Computed values

LDA predicts that the neutral C interstitial in Al1 Zr2 [I4/mcm, #140] (cell size N_atoms = 24) has a D(E) averaged from about 0.4 eV below to about 0.4 eV above E_F of 0.994 states/eV per atom.
GGA-PBEsol predicts that In2 Ir1 [Fddd, #70] has a D(E) averaged from about 0.4 eV below to about 0.4 eV above E_F of 0.547 states/eV per atom.
revPBE gives In1 Sn3 [I4/mmm, #139] a D(E) averaged from about 0.4 eV below to about 0.4 eV above E_F of 0.493 states/eV per atom and a highest Gamma-point phonon wavenumber of the calculated cell of 89.99 1/cm.
GGA-PBE gives Ge3Sn [C2/m] a D(E) averaged from about 0.4 eV below to about 0.4 eV above E_F of 0.114 states/eV per atom.